| compound | symmetry | system | method | remark | result |
|---|---|---|---|---|---|
| (1 0 0)-oriented Nb5SiAs2 surface | I4/mcm | 10.0 Å thick film | r2SCAN | - | surface formation energy 1.9 J/m2 |
| A15 Mo3Pt | - | substitutional tin on the platinum site (Sn_Pt), 1/8 substitution | r2SCAN | - | cell parameter a 5.004 angstrom; mean distance between the dopant and its 12 nearest neighbours 2.830 angstrom; relative variation of the volume per atom 0.825 % |
| Ga2Al4N3P3 | Cm | substitutional cadmium on the gallium site (Cd_Ga) (4-fold site), 1/4 substitution | r2SCAN+rVV10 | doubtful | substitution energy E_sub 1.7 eV |
| CsCr5S8 | C2/m | - | PBEsol | not the ground state | largest local magnetic moment (spin contribution) 2.768 μ_B |
| (1 0 0)-oriented ordered Mg0.5Zn0.5O surface | Pna21 | 11.3 Å thick film | MACE-MPA-0 (machine-learned potential) | - | surface formation energy 1.1 J/m2 |
| intermetallic Ti3RuCu2 | P4/mmm | neutral missing ruthenium atom (v_Ru), simulation box of 24 atoms | r2SCAN | - | mean outward relaxation of the nearest neighbours around the defect -0.061 angstrom; largest displacement of a host atom 0.062 angstrom |
| TaWSe2Te2 | P3m1 | neutral Se-on-Te antisite (site 4 of 4), 36-atom cell | HSE06 | - | density of states within about 0.4 eV of the Fermi energy 0.332 states/eV per atom |
| Ca4H6BrCl | C2/m | - | r2SCAN | - | crystal density 2.678 g cm⁻³; mean nearest-neighbour distance 2.409 angstrom; cell parameter a 15.02 angstrom; lattice parameter b 3.870 angstrom; lattice constant c 6.717 angstrom; conventional-cell β 116.5 ° |
| (1 1 0)-oriented intermetallic Ir2CoZn surface | P4mm | 7.6 Å thick film | PBEsol+DMFT | - | maximum PM-phase persistent d-shell moment 0.877 μ_B; max. instantaneous d moment 1.617 μ_B; ratio of the quasiparticle effective mass to the band mass 1.640 |
| intermetallic Pd2InGa2 | Cm | - | r2SCAN | - | volume 17 A^3/atom |
| stannite Cu2CdSnS4 | I-42m | substitutional arsenic on the cadmium site (As_Cd), 1/4 substitution | r2SCAN | - | computed HOMO-LUMO energy gap ΔEHL 0.000 eV |
| PbSO | P213 | - | r2SCAN | - | computed energy gap 0.0 eV |
| (11-20)-oriented ordered In0.25Al0.75P0.25As0.75 surface | R3m | 6.1 Å thick film | PBEsol | - | ionization potential (IP) 5.4 eV |
| Ba4SbBiO | I4mm | S substituting for Sb, 1 in 5 | HSE06 | - | computed widest DOS gap near the Fermi level EF 1.173 eV; computed HOMO-LUMO energy gap ΔEHL 0.000 eV |
| RhIr2Te6 | C2/m | (110) surface, 7.9 Å film | HISS | - | computed energy gap 0.0 eV |
| (1 1 0)-oriented HfZr4C4N surface | I4/mmm | 7.0 Å thick film | r2SCAN | - | surface formation energy 1.7 J/m2 |